TaAu3 in P4/mmm / r2SCAN / bulk resistivity at room temperature 12.2 μΩ-cm
Ti4GeC2S in P-6m2 / r2SCAN / bulk resistivity at room temperature 34.6 μΩ-cm
Ru2PtNi intermetallic in Pmm2 / r2SCAN / bulk resistivity at room temperature 12.7 μΩ-cm
Au in Fm-3m, +3% uniaxial strain along [001], other dimensions held / r2SCAN / bulk resistivity at room temperature 3.7 μΩ-cm; vs experimental value: unstrained Au (fcc, Fm-3m): resistivity 2.2 μΩ cm (293 K)
YScCTe in P-6m2 / r2SCAN (remark: doubtful) / bulk resistivity at room temperature 82.4 μΩ-cm
Sc3Zn2Ga in P4/mmm / PBEsol / bulk resistivity at room temperature 36.5 μΩ-cm
W3Nb intermetallic in Pm-3n / r2SCAN / bulk resistivity at room temperature 42.7 μΩ-cm
TaWMoAs3 (tantalum tungsten molybdenum arsenide) in R3 / PBEsol / bulk resistivity at room temperature 19.8 μΩ-cm